r²SCAN gives Ti3Rh2IrGa3 (P-62m, hexagonal) a calculated band gap of 0.00 eV.

r²SCAN+rVV10 predicts that Ag3HfBr8 (C222) has a calculated band gap of 0.00 eV.